DFT results

| Formula | System | Functional | Remark | Result |
|---|---|---|---|---|
| interstitial B at the Σ5 (310)[001] symmetric tilt grain boundary in CsCl-type RhAl | most stable interstitial site, one solute atom per 0.84 nm² | r2SCAN | not checked against measurements | segregation energy from an interstitial site in bulk RhAl (negative if bound) -4.68 eV |
| solid Ru(C4H6)(CO)3 (C4H6 has SMILES C=CC=C) | molecular crystal, space group Pnma, 4 formula units per primitive cell, hypothetical packing copied from the Fe analogue | PBE0-D4//rev-vdW-DF2 | the same calculation in rev-vdW-DF2 missed its lab check on differences between like compounds | static sublimation energy (no vibrations) 65.3 kJ/mol; sublimation enthalpy at 298 K 59.9 kJ/mol; D4 dispersion part of the static sublimation energy 69.2 kJ/mol |
| bare Mo(110) | reaction ZnEt2 → C4H9Zn* + H* (by C-H scission; ZnEt2 = diethylzinc) at a full inhibitor layer of aniline (bound by aniline → C6H6N* + ½ H2; 2.6 per nm²), 1.54 nm² cell | r²SCAN+rVV10 | the inhibitors move aside, over an unknown barrier | reacting C-H distance at the transition state 1.62 Å; reacting H-Mo distance at the transition state 1.78 Å; reacting C-Mo distance at the transition state 2.13 Å |
| perovskite cell of 8 SrTiO3 units with 3 of its strontium atoms replaced by barium | solid solution modeled by a single SQS, zero applied stress, Cm space group, a ≤ b ≤ c in pseudocubic notation | r²SCAN+rVV10 | not checked against measurements; the cell is polar, so this may be a frozen ferroelectric's response; omits the quantum motion that keeps real SrTiO3 non-polar; includes local shifts around the defects | ionic polarization from formal charges 16.3 μC/cm² |